DFT results

scheelite-type silver pertechnetate, pressurized to 3 GPa by mBJ -> computed lowest direct bandgap 1.645 eV
Sr4ZrSn3O12 (Pmmm), at 2 GPa by HSE03 -> computed lowest direct bandgap 3.761 eV
Li₆SbBi (R3̄m, no. 166), -0.5% (0001) biaxial strain by GGA-PBEsol -> computed lowest direct bandgap 1.239 eV
barium indium niobate (Ba₂InNbO₆) (P4/mmm, no. 123) by HSEsol -> computed lowest direct bandgap 2.711 eV